| Formula | Space group | Case | Functional | Remark | Net spin moment of the cell [μB] | Largest spin moment on one atom [μB] |
|---|---|---|---|---|---|---|
| ordered Sn0.1Si0.9 | I-4, no. 82 | neutral Sn vacancy defect, cell size N_atoms = 40 | vdW-DF-C09 | doubtful: the moment doesn't fit the electron count, so bands are partly filled on this k-mesh | 1.759 | 0.249 |